Simulation summary

We ran DFT (r2SCAN) on orthorhombic Ge₃O₄ (#55) (300 K) and found that its phonon frequency below which 50% of the heat is carried for a grain size of 100 nm is 95 cm-1 and its phonon frequency below which 90% of the heat is carried for a grain size of 100 nm is 231 cm-1. When Ba3AlO4 (Pnma) (at 300 K) is calculated with DFT (r2SCAN), the phonon frequency below which 50% of the heat is carried for a grain size of 100 nm is 44 cm-1 and the phonon frequency below which 90% of the heat is carried for a grain size of 100 nm is 174 cm-1. We ran DFT (r2SCAN) on tetragonal CuAlGeS₄ (#82) (600 K) and found that its phonon frequency below which 50% of the heat is carried for a grain size of 100 nm is 57 cm-1 and its phonon frequency below which 90% of the heat is carried for a grain size of 100 nm is 90 cm-1. We ran DFT (r2SCAN) on α-Tb₂S₃ (600 K) and found that its phonon frequency below which 50% of the heat is carried for a grain size of 100 nm is 62 cm-1 and its phonon frequency below which 90% of the heat is carried for a grain size of 100 nm is 129 cm-1. When SiTe2 (I-42d) (at 300 K) is calculated with r2SCAN+rVV10, the phonon frequency below which 50% of the heat is carried for a grain size of 100 nm is 41 cm-1 and the phonon frequency below which 90% of the heat is carried for a grain size of 100 nm is 119 cm-1. We ran DFT (r2SCAN) on orthorhombic WGe₂ (#62) (600 K) and found that its phonon frequency below which 50% of the heat is carried for a grain size of 100 nm is 104 cm-1 and its phonon frequency below which 90% of the heat is carried for a grain size of 100 nm is 183 cm-1. When tetragonal Ca₂NiN₂ (#139) (600 K) is calculated with DFT (r2SCAN), the phonon frequency below which 50% of the heat is carried for a grain size of 100 nm is 126 cm-1 and the phonon frequency below which 90% of the heat is carried for a grain size of 100 nm is 246 cm-1. When NiGa2O4 (P4122) (at 300 K) is calculated with r2SCAN+U, the phonon frequency below which 50% of the heat is carried for a grain size of 100 nm is 106 cm-1 and the phonon frequency below which 90% of the heat is carried for a grain size of 100 nm is 242 cm-1. We ran r2SCAN+rVV10 on monoclinic Sc₃AsTe₃ (#11) (600 K) and found that its phonon frequency below which 50% of the heat is carried for a grain size of 100 nm is 56 cm-1 and its phonon frequency below which 90% of the heat is carried for a grain size of 100 nm is 129 cm-1. We ran r2SCAN+U on inverse spinel NiMn₂O₄ (#74) (600 K) and found that its phonon frequency below which 50% of the heat is carried for a grain size of 100 nm is 96 cm-1 and its phonon frequency below which 90% of the heat is carried for a grain size of 100 nm is 309 cm-1. When BaCrAsO6 (P312) (at 600 K) is calculated with r2SCAN+U, the phonon frequency below which 50% of the heat is carried for a grain size of 100 nm is 67 cm-1 and the phonon frequency below which 90% of the heat is carried for a grain size of 100 nm is 326 cm-1. We ran DFT (r2SCAN) on monoclinic Nd₂SiO₅ (#14) (300 K) and found that its phonon frequency below which 50% of the heat is carried for a grain size of 100 nm is 64 cm-1 and its phonon frequency below which 90% of the heat is carried for a grain size of 100 nm is 209 cm-1. We ran DFT (r2SCAN) on Ba2TmRuO6 (Fm-3m) (at 300 K) and found that its phonon frequency below which 50% of the heat is carried for a grain size of 100 nm is 126 cm-1 and its phonon frequency below which 90% of the heat is carried for a grain size of 100 nm is 220 cm-1. We ran DFT (r2SCAN) on tetragonal LiSr₂CoN₂ (#136) (600 K) and found that its phonon frequency below which 50% of the heat is carried for a grain size of 100 nm is 79 cm-1 and its phonon frequency below which 90% of the heat is carried for a grain size of 100 nm is 147 cm-1. We ran DFT (r2SCAN) on orthorhombic La₃SbN₂ (#59) (300 K) and found that its phonon frequency below which 50% of the heat is carried for a grain size of 100 nm is 68 cm-1 and its phonon frequency below which 90% of the heat is carried for a grain size of 100 nm is 184 cm-1. We ran r2SCAN+rVV10 on monoclinic Ba₂MgGa₂As₄ (#12) (300 K) and found that its phonon frequency below which 50% of the heat is carried for a grain size of 100 nm is 50 cm-1 and its phonon frequency below which 90% of the heat is carried for a grain size of 100 nm is 121 cm-1.